DFT results

crystal	case	theory	remark	ΔE_seg from a substitutional site in bulk CuAl2 (negative = attractive) [eV]
Ag on the Al site at the (101)[010] symmetric tilt grain boundary in θ-CuAl2	solute on the Al site 1.6 Å away from the interface plane, boundary area of 0.92 nm² per solute atom	r²SCAN	not checked against measurements; a lower structure of the clean boundary exists	-0.24